We ran MS1 on BaSr2La (P4/mmm) and found that its ΔE_f is 0.1 eV atom⁻¹.
When CuPN2 (No. 122) is calculated with r2SCANh, the V/N is 10 A^3/atom.